At the MACE-MPA-0 (machine-learned potential) level, rhombohedral Ca3Ni7Si2 (space group R-3m) shows an incompressibility of 88 GPa.

According to DFT-PBEsol, tetragonal Y2RhAl8 (space group P4/mmm) has an incompressibility of 93 GPa.